Relaxed structures from a DFT study of Pb on N's site in free-standing monolayer h-BN

They can include metastable forms and reference structures, such as a clean host or a free molecule. Learned potentials proposed many of the starting structures, and made any amorphous part.

A slab (B81N80Pb, charge +2, net moment 1 μB), relaxed in rev-vdW-DF2:
162
Lattice="22.5838 0 0 -11.2919 19.5581 0 0 0 16" pbc="T T F"
B 7.54 0 6.714
B 10.042 0.001 6.706
B 12.546 0.002 6.727
N 7.53 1.449 6.733
N 10.037 1.45 6.709
N 12.545 1.451 6.713
B 8.789 2.177 6.726
B 11.291 2.177 6.708
B 13.791 2.179 6.721
N 8.781 3.623 6.746
N 11.288 3.624 6.71
N 13.795 3.625 6.708
B 10.037 4.351 6.732
B 12.539 4.352 6.706
B 15.04 4.355 6.718
N 10.034 5.797 6.748
N 12.541 5.798 6.711
N 15.048 5.799 6.71
B 11.287 6.523 6.734
B 13.791 6.525 6.708
B 16.295 6.529 6.723
N 13.796 7.971 6.715
N 16.304 7.972 6.717
B 12.541 8.694 6.737
B 15.047 8.696 6.714
B 17.555 8.698 6.732
N -5.021 10.142 6.726
N 15.052 10.143 6.721
B -3.766 10.865 6.74
B 13.797 10.864 6.741
B 16.306 10.865 6.72
N -6.274 12.314 6.721
N -3.763 12.312 6.728
B -5.017 13.034 6.717
B -2.507 13.036 6.739
B 15.056 13.031 6.737
N -7.527 14.485 6.742
N -5.017 14.485 6.711
N -2.507 14.485 6.723
B -6.267 15.201 6.721
B -3.759 15.207 6.708
B -1.25 15.209 6.733
N -6.27 16.657 6.721
N -3.761 16.659 6.701
N -1.251 16.659 6.719
B -5.008 17.379 6.708
B -2.502 17.383 6.704
B 0.004 17.384 6.73
N -5.014 18.833 6.717
N -2.506 18.834 6.703
N 0.003 18.834 6.717
B 15.049 0.004 6.783
N 5.023 1.446 6.79
N 15.051 1.452 6.754
N 17.555 1.454 6.848
B 6.29 2.177 6.775
B 16.289 2.183 6.778
N 6.272 3.621 6.813
N 16.301 3.627 6.751
B 7.535 4.351 6.789
B 17.538 4.362 6.783
N 7.526 5.795 6.813
N 17.556 5.801 6.756
B 8.784 6.522 6.787
B 18.801 6.534 6.786
N -3.769 7.971 6.766
N 8.78 7.969 6.806
N 11.288 7.97 6.75
B -2.516 8.696 6.794
B 7.53 8.693 6.843
B 10.035 8.694 6.786
N -2.51 10.138 6.773
N 0.001 10.134 6.837
N 10.035 10.143 6.808
N 12.543 10.143 6.754
B -1.255 10.864 6.793
B 1.257 10.864 6.848
B 8.783 10.864 6.844
B 11.29 10.863 6.792
N -1.252 12.31 6.77
N 1.258 12.31 6.824
N 11.291 12.316 6.818
N 13.799 12.315 6.755
B 0.003 13.036 6.786
B 2.512 13.037 6.837
B 12.546 13.031 6.796
N 0.004 14.485 6.765
N 2.515 14.487 6.82
N 12.547 14.489 6.82
B 1.258 15.21 6.782
B 3.767 15.211 6.842
B 13.807 15.196 6.783
N -8.778 16.658 6.795
N 1.26 16.661 6.762
N 3.771 16.663 6.828
B -7.512 17.366 6.756
B 2.51 17.386 6.783
N -7.517 18.827 6.772
N 2.512 18.836 6.761
N 5.022 18.839 6.842
B -8.739 19.533 6.843
B -6.249 19.554 6.753
B 17.55 0.006 6.883
N 2.516 1.43 6.897
B 3.8 2.177 6.864
B 18.772 2.194 6.908
N 3.76 3.613 6.933
N 18.804 3.631 6.87
B 5.032 4.351 6.879
B 20.032 4.377 6.913
N -2.52 5.801 6.856
N 5.016 5.79 6.9
B -1.267 6.529 6.892
B 3.77 6.518 6.936
B 6.279 6.522 6.86
N -1.257 7.962 6.852
N 1.253 7.957 6.919
N 3.762 7.958 6.917
N 6.272 7.965 6.868
B -0.001 8.694 6.87
B 2.513 8.692 6.908
B 5.022 8.691 6.89
N 2.511 10.134 6.881
N 5.019 10.137 6.885
N 7.528 10.141 6.857
B 3.767 10.864 6.878
B 6.275 10.864 6.875
N 3.768 12.312 6.866
N 6.277 12.316 6.884
N 8.784 12.317 6.869
B 5.021 13.037 6.876
B 7.53 13.037 6.889
B 10.038 13.033 6.862
N 5.025 14.49 6.876
N 7.535 14.494 6.915
N 10.041 14.492 6.902
B 6.275 15.209 6.903
B 8.787 15.207 6.935
B 11.295 15.198 6.883
N 6.282 16.667 6.912
N 11.298 16.669 6.936
B 5.017 17.385 6.861
B 12.561 17.352 6.869
N -10.018 18.838 6.9
B 20.048 0.005 7.042
B 1.345 2.173 7.047
B 2.526 4.346 7.013
B -0.018 4.366 7.047
N -0.005 5.783 6.971
N 2.502 5.777 6.99
B 1.257 6.523 6.963
N 8.795 16.676 6.988
B 7.526 17.381 6.958
B 10.046 17.371 7.012
N 7.535 18.844 6.964
B -11.248 19.481 7.047
N 20.051 1.457 7.053
N -1.273 3.637 7.057
N 1.228 3.581 7.104
N 10.059 18.878 7.102
B 21.183 2.256 7.254
Pb -0.019 1.467 9.299

A slab (B81N80Pb, charge +1), relaxed in rev-vdW-DF2:
162
Lattice="22.5838 0 0 -11.2919 19.5581 0 0 0 16" pbc="T T F"
Pb -0.12 1.382 6.638
B 1.467 2.296 8.155
N 2.577 1.497 8.594
N 1.33 3.656 8.594
B 2.512 0.062 8.731
B 0.055 4.318 8.73
N -1.198 3.507 8.78
N -10.108 18.94 8.782
B 22.466 0.018 8.914
B 21.285 2.062 8.911
B 3.816 2.206 8.881
N 3.806 3.646 8.945
B 20.099 4.292 8.91
B 2.564 4.375 8.881
N -2.484 5.74 8.903
N 0.018 5.754 8.88
B -1.238 6.489 8.915
N -8.817 16.71 8.904
B -7.546 17.414 8.916
B 12.512 17.433 8.911
N -7.554 18.87 8.881
B 5.018 0.02 8.981
N 5.038 1.465 9.028
N 18.839 3.595 9.05
N 2.533 5.804 9.027
N 17.579 5.776 9.022
B -3.748 6.49 8.961
B 1.272 6.509 8.98
N -3.752 7.941 8.963
N -1.246 7.937 8.966
N 1.26 7.952 9.048
N 16.319 7.96 9.026
B -5.01 8.68 8.989
B -2.502 8.673 8.972
B 0.004 8.677 9.024
N -5.016 10.132 8.985
N -2.508 10.124 8.997
N 15.059 10.143 9.029
B -6.272 10.866 8.997
B -3.763 10.858 8.993
B -1.256 10.855 9.046
N -6.28 12.321 8.985
N -3.77 12.311 9.007
N 13.798 12.326 9.026
B -5.025 13.043 8.994
B -7.534 13.052 8.989
N -7.546 14.512 8.963
N -5.033 14.497 8.998
N 12.537 14.509 9.022
B -8.8 15.241 8.961
B -6.286 15.228 8.972
B -3.774 15.216 9.046
N -6.296 16.684 8.966
N 11.278 16.691 9.049
B -5.03 17.396 9.025
N -5.03 18.846 9.049
B 7.526 0.007 9.135
B 6.294 2.187 9.134
B 17.572 4.335 9.085
B 5.052 4.366 9.105
N 15.067 5.791 9.128
B 3.786 6.531 9.133
B 16.319 6.512 9.058
N 13.811 7.97 9.113
B 2.514 8.687 9.134
B 12.555 8.698 9.142
B 15.063 8.692 9.055
N -0.002 10.125 9.068
N 12.553 10.149 9.113
B 1.251 10.856 9.138
B 11.298 10.873 9.15
B 13.804 10.872 9.055
N -1.261 12.305 9.079
N 11.294 12.326 9.127
B -2.516 13.035 9.053
B -0.008 13.031 9.143
B 12.545 13.05 9.058
N -2.521 14.486 9.079
B -1.265 15.209 9.144
B 11.285 15.224 9.084
N -3.779 16.667 9.069
B -2.519 17.387 9.138
B 10.032 0.001 9.229
N 20.056 1.418 9.176
N 7.536 1.455 9.178
N 10.04 1.45 9.25
B 8.792 2.179 9.231
B 18.797 2.162 9.184
N 6.294 3.633 9.17
N 13.809 3.622 9.237
N 16.321 3.615 9.179
B 12.554 4.35 9.237
B 15.061 4.345 9.183
B 7.548 4.357 9.23
N 5.038 5.808 9.17
N 7.544 5.804 9.249
N 12.558 5.798 9.206
B 6.292 6.531 9.23
B 11.304 6.525 9.221
B 13.81 6.521 9.15
N 3.773 7.972 9.177
N 11.303 7.975 9.197
B 5.029 8.698 9.23
B 10.048 8.7 9.221
N 2.508 10.133 9.171
N 5.021 10.143 9.249
N 10.046 10.15 9.205
B 3.762 10.861 9.228
B 8.789 10.87 9.236
N 1.247 12.305 9.174
N 8.787 12.321 9.236
B 2.501 13.031 9.236
B 10.039 13.044 9.182
N -0.011 14.481 9.178
N 10.037 14.5 9.178
B 1.243 15.205 9.241
N -1.266 16.659 9.175
B -0.011 17.382 9.236
B 10.016 17.371 9.183
N -2.517 18.836 9.172
N 10.001 18.834 9.176
B 12.537 -0.001 9.291
N 12.546 1.448 9.285
N 15.052 1.446 9.298
N 17.557 1.441 9.282
B 11.294 2.176 9.269
B 13.797 2.174 9.276
B 16.3 2.17 9.257
N 8.795 3.628 9.251
N 11.301 3.625 9.262
B 10.05 4.353 9.259
N 10.05 5.801 9.253
B 8.798 6.528 9.256
N 6.285 7.976 9.251
N 8.795 7.976 9.252
B 7.54 8.7 9.259
N 7.535 10.148 9.261
B 6.277 10.866 9.268
N 3.758 12.308 9.257
N 6.273 12.314 9.284
B 5.013 13.031 9.291
B 7.527 13.035 9.275
N 2.499 14.48 9.269
N 5.01 14.481 9.321
N 7.524 14.486 9.296
B 3.752 15.203 9.315
B 6.262 15.2 9.332
B 8.775 15.204 9.255
N 1.243 16.655 9.269
N 3.752 16.654 9.34
N 8.772 16.658 9.281
B 2.495 17.379 9.315
B 7.507 17.365 9.339
N -0.008 18.832 9.257
N 2.499 18.83 9.321
N 7.503 18.819 9.342
B 8.73 19.528 9.252
B 3.748 19.555 9.333
B 6.246 19.55 9.34
N 6.26 16.651 9.36
B 5.002 17.375 9.362
N 5.004 18.827 9.361

A slab (B81N80Pb, net moment 1 μB), relaxed in rev-vdW-DF2:
162
Lattice="22.5838 0 0 -11.2919 19.5581 0 0 0 16" pbc="T T F"
Pb -0.011 1.444 6.581
B 1.441 2.281 8.262
B 21.222 2.164 8.542
B 11.231 19.47 8.543
N 2.559 1.478 8.74
N 1.305 3.65 8.741
B 2.512 0.03 8.823
N -1.244 3.593 8.79
B 0.027 4.333 8.824
N -10.057 18.857 8.79
N 20.045 1.435 8.919
N 10.01 18.816 8.918
B 3.787 2.186 9.032
B -2.499 4.329 8.997
B 2.532 4.36 9.033
N 0.009 5.774 9.029
B -10.047 17.403 8.997
N -7.541 18.852 9.027
B 8.756 19.543 8.99
B 5.014 0.009 9.143
B 18.804 2.168 9.093
N 3.786 3.634 9.101
N 18.824 3.614 9.083
N -2.5 5.777 9.086
B -1.245 6.504 9.097
B 1.26 6.51 9.145
N -8.793 16.678 9.086
N 11.287 16.668 9.083
B -7.537 17.401 9.096
B 10.025 17.375 9.092
N 17.558 1.445 9.226
N 5.028 1.455 9.182
B 17.57 4.341 9.188
N 2.519 5.799 9.184
N 17.571 5.789 9.205
B -3.755 6.508 9.17
N -3.759 7.958 9.214
N -1.25 7.954 9.184
N 1.256 7.959 9.231
B -2.504 8.683 9.219
B 0.002 8.684 9.229
N -7.534 14.497 9.215
N 12.544 14.496 9.207
B -8.788 15.225 9.171
B -6.279 15.221 9.218
B 11.29 15.219 9.189
N -6.283 16.672 9.182
N 8.776 16.657 9.225
B -5.025 17.391 9.226
B 7.52 17.379 9.245
N -5.025 18.839 9.229
N 7.518 18.828 9.177
B 6.264 19.555 9.245
B 7.523 0.003 9.302
N 15.054 1.447 9.345
N 7.53 1.451 9.335
B 6.278 2.177 9.288
B 16.307 2.171 9.284
N 6.281 3.626 9.323
N 16.315 3.62 9.267
B 15.06 4.345 9.315
B 5.029 4.352 9.257
N 5.026 5.8 9.324
N 15.061 5.794 9.308
B 3.77 6.521 9.289
B 13.806 6.52 9.343
B 16.316 6.516 9.264
N 3.766 7.969 9.337
N 13.805 7.969 9.334
N 16.315 7.965 9.274
B -5.013 8.687 9.253
B 2.509 8.687 9.304
B 15.06 8.693 9.303
N -5.017 10.138 9.27
N -2.508 10.134 9.259
N -0.001 10.134 9.279
N 2.508 10.137 9.338
N 12.549 10.145 9.335
N 15.058 10.143 9.297
B -6.272 10.867 9.28
B -3.763 10.862 9.271
B -1.255 10.86 9.28
B 1.253 10.86 9.319
B 11.294 10.87 9.344
B 13.803 10.869 9.304
N -6.275 12.318 9.27
N -3.766 12.313 9.282
N -1.257 12.31 9.305
N 1.252 12.31 9.341
N 11.293 12.319 9.31
N 13.801 12.32 9.276
B -7.53 13.046 9.255
B -5.021 13.042 9.27
B -2.512 13.037 9.297
B -0.003 13.035 9.329
B 10.038 13.043 9.316
B 12.547 13.045 9.266
N -5.025 14.492 9.258
N -2.514 14.487 9.303
N -0.004 14.485 9.343
N 7.526 14.487 9.344
N 10.037 14.492 9.267
B -3.769 15.214 9.278
B -1.259 15.211 9.328
B 8.779 15.21 9.283
N -3.771 16.664 9.276
N -1.26 16.66 9.34
N 6.269 16.658 9.325
B -2.515 17.386 9.317
B 5.014 17.382 9.343
N -2.514 18.835 9.336
N 5.014 18.831 9.325
B 10.034 0 9.372
B 12.543 -0.001 9.388
B 15.052 -0.001 9.353
N 10.038 1.449 9.394
N 12.546 1.448 9.394
B 8.784 2.174 9.382
B 11.292 2.174 9.402
B 13.8 2.173 9.37
N 8.787 3.623 9.406
N 11.295 3.623 9.41
N 13.805 3.622 9.364
B 7.533 4.349 9.385
B 10.041 4.348 9.416
B 12.55 4.347 9.387
N 7.533 5.798 9.407
N 10.042 5.797 9.419
N 12.551 5.796 9.38
B 6.278 6.522 9.385
B 8.787 6.522 9.419
B 11.296 6.521 9.398
N 6.277 7.971 9.406
N 8.787 7.971 9.419
N 11.296 7.971 9.387
B 5.02 8.693 9.383
B 7.531 8.695 9.415
B 10.041 8.695 9.398
B 12.55 8.695 9.354
N 5.019 10.141 9.393
N 7.53 10.144 9.408
N 10.04 10.145 9.38
B 3.762 10.862 9.373
B 6.274 10.866 9.401
B 8.785 10.868 9.387
N 3.761 12.312 9.381
N 6.273 12.314 9.393
N 8.784 12.318 9.363
B 2.506 13.035 9.366
B 5.016 13.036 9.387
B 7.527 13.038 9.369
N 2.505 14.485 9.373
N 5.016 14.485 9.38
B 1.25 15.209 9.363
B 3.76 15.209 9.377
B 6.27 15.209 9.353
N 1.25 16.659 9.373
N 3.76 16.658 9.373
B -0.005 17.384 9.366
B 2.505 17.383 9.377
N -0.003 18.833 9.381
N 2.506 18.832 9.38

A slab (B81N80Pb, charge -1), relaxed in rev-vdW-DF2:
162
Lattice="22.5838 0 0 -11.2919 19.5581 0 0 0 16" pbc="T T F"
Pb -0.012 1.443 6.55
B 1.389 2.251 8.26
B 21.189 2.253 8.277
B 11.29 19.396 8.274
B 2.498 0.005 8.833
N 2.535 1.458 8.751
N 20.048 1.459 8.777
N -1.279 3.64 8.77
N 1.276 3.639 8.754
B -0.001 4.335 8.839
N -10.034 18.803 8.766
N 10.033 18.805 8.776
B 20.085 0.006 8.852
B 3.759 2.169 9.011
B 18.825 2.169 9.047
B -2.504 4.344 9.047
B 2.503 4.344 9.015
B -10.036 17.391 9.046
B 10.036 17.391 9.048
N 3.77 3.625 9.059
N 18.815 3.625 9.102
N 0 5.782 9.091
N 11.292 16.654 9.104
N -7.539 18.84 9.083
N 7.539 18.84 9.1
B 5.006 0.002 9.172
B 17.578 0.002 9.195
N 5.019 1.449 9.164
N 17.566 1.449 9.201
B 6.266 2.171 9.245
B 5.011 4.342 9.194
B 17.574 4.341 9.243
N -2.509 5.794 9.208
N 2.509 5.794 9.174
B -1.25 6.507 9.2
B 1.25 6.507 9.183
B 11.292 15.222 9.249
N -8.783 16.662 9.208
N 8.783 16.661 9.204
B -7.536 17.396 9.197
B 7.536 17.395 9.197
B 7.52 0 9.316
B 15.064 0 9.332
N 7.526 1.448 9.307
N 15.058 1.448 9.335
B 8.778 2.171 9.341
B 16.319 2.171 9.283
N 6.273 3.621 9.256
N 8.781 3.621 9.348
N 16.312 3.621 9.302
B 7.522 4.343 9.317
N 5.018 5.794 9.263
N 7.527 5.794 9.342
N 17.567 5.794 9.314
B -3.757 6.513 9.302
B 3.758 6.513 9.257
B 6.268 6.516 9.324
N -1.252 7.961 9.308
N 1.253 7.962 9.29
N 3.762 7.966 9.323
B 0 8.685 9.327
B 2.505 8.685 9.333
N 7.528 14.49 9.345
N 10.037 14.49 9.311
N 12.547 14.49 9.324
B -8.785 15.222 9.309
B 6.277 15.219 9.34
B 8.785 15.221 9.291
N -6.278 16.666 9.306
N 6.277 16.666 9.294
B -5.025 17.389 9.319
B 5.025 17.388 9.314
N -5.025 18.835 9.277
N 5.025 18.835 9.29
B 10.035 -0.001 9.371
B 12.549 -0.001 9.376
N 10.036 1.448 9.366
N 12.548 1.448 9.376
B 11.292 2.171 9.375
B 13.806 2.171 9.363
N 11.292 3.621 9.383
N 13.803 3.621 9.376
B 10.035 4.344 9.375
B 12.549 4.344 9.39
B 15.062 4.343 9.357
N 10.037 5.794 9.39
N 12.547 5.794 9.406
N 15.058 5.794 9.385
B 8.78 6.518 9.377
B 11.292 6.518 9.407
B 13.805 6.518 9.409
B 16.317 6.516 9.375
N -3.761 7.966 9.37
N 6.272 7.967 9.361
N 8.782 7.968 9.396
N 11.292 7.968 9.42
N 13.803 7.968 9.43
N 16.313 7.967 9.415
B -5.014 8.689 9.412
B -2.505 8.685 9.367
B 5.015 8.69 9.358
B 7.525 8.692 9.387
B 10.036 8.693 9.412
B 12.548 8.693 9.431
B 15.059 8.692 9.434
N -5.017 10.141 9.442
N -2.507 10.138 9.415
N 0 10.138 9.386
N 2.508 10.138 9.379
N 5.017 10.141 9.385
N 7.527 10.142 9.398
N 10.037 10.143 9.415
N 12.547 10.143 9.435
N 15.057 10.142 9.45
B -3.761 10.864 9.439
B -1.253 10.862 9.414
B 1.254 10.862 9.395
B 3.762 10.864 9.39
B 6.272 10.867 9.393
B 8.782 10.869 9.403
B 11.292 10.87 9.418
B 13.802 10.869 9.44
N -6.273 12.317 9.448
N -3.764 12.315 9.45
N -1.254 12.313 9.435
N 1.254 12.313 9.417
N 3.764 12.314 9.402
N 6.273 12.316 9.392
N 8.782 12.317 9.389
N 11.292 12.317 9.396
N 13.802 12.317 9.426
B -7.528 13.045 9.421
B -5.019 13.042 9.441
B -2.509 13.039 9.441
B 0 13.038 9.427
B 2.509 13.039 9.409
B 5.019 13.041 9.392
B 7.528 13.044 9.377
B 10.038 13.046 9.369
B 12.546 13.047 9.386
N -7.529 14.492 9.379
N -5.02 14.491 9.417
N -2.51 14.488 9.433
N 0 14.487 9.426
N 2.51 14.488 9.406
N 5.02 14.49 9.378
B -6.277 15.22 9.37
B -3.766 15.215 9.41
B -1.255 15.212 9.423
B 1.255 15.212 9.411
B 3.766 15.214 9.382
N -3.767 16.662 9.377
N -1.256 16.661 9.406
N 1.255 16.661 9.4
N 3.766 16.662 9.364
B -2.513 17.386 9.382
B 0 17.385 9.397
B 2.512 17.386 9.377
N -2.512 18.834 9.362
N 0 18.833 9.386
N 2.512 18.833 9.367
B -6.271 10.867 9.45
